{"formula": "RuAl5", "sg": "I4/mcm", "xc": "r2SCAN+rVV10", "average DOS within approximately ±0.4 eV of the Fermi level [states/eV per atom]": 0.418}